Simulation summary

## monoclinic InAuTe₄ (space group #12), ε_biax = +1.5% in the (001) plane
hybrid DFT (HSE06) results
lowest Γ-point phonon frequency excluding acoustic modes (imaginary reported as negative): 32.73 cm⁻¹